1. zinc-blende SiGe (F-43m), vacancy of Si, an ordered alloy, charge -3, spin 1/2, about C2v symmetry, nucleus: Ge with 4 Si at 2.41 to 2.43 Å, 4.18 Å from the atom with the most spin, mean of 2 alike: HSE06 hybrid DFT (remark: rough, as it's sensitive to the k-mesh; the isotropic part lacks core polarization) germanium-73 hyperfine tensor eigenvalue closest to zero -9.65 MHz, intermediate-magnitude principal value of the ⁷³Ge hyperfine tensor -9.98 MHz, principal component of A(⁷³Ge) with the largest absolute value -15.0 MHz